DFT results

| compound | system | theory | average Pb–S bond length [Å] | min. intermol. S-H dist. [Å] | intermolecular d_min(H···H) [Å] | intermolecular d_min(S···S) [Å] | min. intermol. Pb-S dist. [Å] |
|---|---|---|---|---|---|---|---|
| solid Pb(C9H16NS2)2 (C9H16NS2 has SMILES CCN(C(=S)[S-])C1CCCCC1) | molecular crystal, space group P-1, 2 formula units per primitive cell | rev-vdW-DF2 | 2.827 | 2.73 | 2.09 | 3.67 | 3.43 |